[transition-state theory on rev-vdW-DF2//r²SCAN+rVV10] hydroxylated monoclinic ZrO2(-111), with 4.5 bridging OH per nm², reaction O-H* + MoO2Cl2 → O-MoO2Cl* + HCl at a full inhibitor layer of bis(dimethylamino)dimethylsilane (bound by SiMe2(NMe2)2 + H* → SiC4H12N* + C2H7N; 2.3 per nm²), less one molecule per cell,, 1.33 nm² cell, gas at 10 Pa (remark: not checked against measurements; from a constrained structure, not a true saddle; the true top may be higher; with estimated vibrations): log10 of the net turnover frequency in s⁻¹ at 250 °C, neglecting competing reactions = 4.2, log10 of the net turnover frequency in s⁻¹ at 400 °C, neglecting competing reactions = 4.2, log10 of the net turnover frequency in s⁻¹ at 550 °C, neglecting competing reactions = 4.1
[transition-state theory on HSE06-D3(BJ)//r²SCAN+rVV10] amorphous HfO₂ film surface with an areal OH density of 6.7/nm², reaction Hf(NMe2)4 → HfC8H24N4(H)* (in which the surface's O-H bond parts, with what it took from the surface in brackets; Hf(NMe2)4 = tetrakis(dimethylamido)hafnium) at a full inhibitor layer of 3-hexyne (bound by hexyne + H* → C6H11*; 2.5 per nm²), 1.19 nm² periodic slab, gas held at 10 Pa (remark: not checked against measurements; a product has no bond to the surface, and might desorb; one patch of a glass that a learned potential made; the product can fall back, so it assumes a further step that takes 1 s; with estimated vibrations): log10 of the net turnover frequency in s⁻¹ at 150 °C, neglecting competing reactions = -19.6, log10 of the net turnover frequency in s⁻¹ at 250 °C, neglecting competing reactions = -19.8, log10 of the net turnover frequency in s⁻¹ at 350 °C, neglecting competing reactions = -20.0
[transition-state theory on optB88-vdW//r²SCAN+rVV10] bare (110) face of molybdenum, reaction [C2H5O]* + HfCl4 → Cl* + [C2H5O]HfCl3 at a full inhibitor layer of ethanol (bound by EtOH → C2H5O* + ½ H2; 5.9 per nm²), 1.54 nm² periodic slab, gas held at 10 Pa (remark: not checked against measurements; from a constrained structure, not a true saddle; the separated products may be too high; the top may be a constrained point on the way into the layer; with estimated vibrations): log10 of the net turnover frequency in s⁻¹ at 150 °C, neglecting competing reactions = -6.8, log10 of the net turnover frequency in s⁻¹ at 250 °C, neglecting competing reactions = -5.5, log10 of the net turnover frequency in s⁻¹ at 350 °C, neglecting competing reactions = -4.7
[transition-state theory on HSE06-D3(BJ)//r²SCAN+rVV10] Si(100)-(2×1), with one H on each dimer atom, reaction Si-H* + Hf(MeCp)2Me(OMe) → Si-Hf(MeCp)2(OMe)* + CH4 (Hf(MeCp)2Me(OMe) = methoxo(methyl)bis(methylcyclopentadienyl)hafnium), 1.18 nm² cell, gas at 10 Pa (remark: r2SCAN+rVV10 missed its lab check on sticking probabilities; with estimated vibrations): log10 of the net turnover frequency in s⁻¹ at 150 °C, neglecting competing reactions = -7.7, log10 of the net turnover frequency in s⁻¹ at 250 °C, neglecting competing reactions = -6.6, log10 of the net turnover frequency in s⁻¹ at 350 °C, neglecting competing reactions = -5.8, log10 of the net turnover frequency in s⁻¹ at 450 °C, neglecting competing reactions = -5.2
[transition-state theory on rev-vdW-DF2//r²SCAN+rVV10] bare Ru(0001), reaction Ta(NMe2)5 → C10H29N5Ta* + H* (by C-H scission; Ta(NMe2)5 = pentakis(dimethylamido)tantalum) at a full inhibitor layer of bis(dimethylamino)dimethylsilane (bound by SiMe2(NMe2)2 → SiC6H17N2* + ½ H2; 1.9 per nm²), less one molecule per cell,, 1.57 nm² cell, gas at 10 Pa (remark: not checked against measurements; assumes that the H is carried off; with estimated vibrations): log10 of the net turnover frequency in s⁻¹ at 150 °C, neglecting competing reactions = 1.6, log10 of the net turnover frequency in s⁻¹ at 250 °C, neglecting competing reactions = 0.1, log10 of the net turnover frequency in s⁻¹ at 350 °C, neglecting competing reactions = -0.9
[transition-state theory on r²SCAN+rVV10] bare (110) face of tungsten, reaction Hf(NEtMe)4 → C12H31HfN4* + H* (by C-H scission; Hf(NEtMe)4 = tetrakis(ethylmethylamido)hafnium) at a full inhibitor layer of butanal (bound by butanal → C4H7O* + ½ H2; 4.0 per nm²), 1.48 nm² periodic slab, gas held at 10 Pa (remark: not checked against measurements; an unconfirmed saddle; assumes that the H is carried off; with estimated vibrations): log10 of the net turnover frequency in s⁻¹ at 150 °C, neglecting competing reactions = -21.0, log10 of the net turnover frequency in s⁻¹ at 250 °C, neglecting competing reactions = -18.4, log10 of the net turnover frequency in s⁻¹ at 350 °C, neglecting competing reactions = -16.6
[transition-state theory on r²SCAN+rVV10] amorphous Al₂O₃ film surface with an areal OH density of 7.2/nm², reaction butanal → C4H7O* + H* (as an enolate), 1.11 nm² periodic slab, gas held at 10 Pa (remark: this method missed its lab check on sticking probabilities; a by-product's leaving isn't counted; includes a surface proton's move; one patch of a glass that a learned potential made; the product can fall back, so it assumes a further step that takes 1 s; the slab has a lower form; with estimated vibrations): log10 of the net turnover frequency in s⁻¹ at 150 °C, neglecting competing reactions = -10.5, log10 of the net turnover frequency in s⁻¹ at 250 °C, neglecting competing reactions = -11.3, log10 of the net turnover frequency in s⁻¹ at 350 °C, neglecting competing reactions = -11.9, log10 of the net turnover frequency in s⁻¹ at 450 °C, neglecting competing reactions = -12.3
[transition-state theory on rev-vdW-DF2//r²SCAN+rVV10] a-Si₃N₄ with an areal density of 4.3 per nm² for NH₂ and 4.3 per nm² for NH, reaction [C11H19O2]* + HfCp(NMe2)3 → NMe2* + [C11H19O2]Hf(C5H5)(NMe2)2 (HfCp(NMe2)3 = (cyclopentadienyl)tris(dimethylamido)hafnium) at a full inhibitor layer of 2,2,6,6-tetramethyl-3,5-heptanedione (enol) (bound by Hthd + NH2* → C11H19O2* + NH3; 1.7 per nm²), 1.16 nm² periodic slab, gas held at 10 Pa (remark: not checked against measurements; from a constrained structure, not a true saddle; its edge-sharing tetrahedra may be unusually reactive; one patch of a glass that a learned potential made; the final products' energy is unknown; the slab has a lower form; with estimated vibrations): log10 of the net turnover frequency in s⁻¹ at 150 °C, neglecting competing reactions = -88.7, log10 of the net turnover frequency in s⁻¹ at 250 °C, neglecting competing reactions = -72.6, log10 of the net turnover frequency in s⁻¹ at 350 °C, neglecting competing reactions = -61.6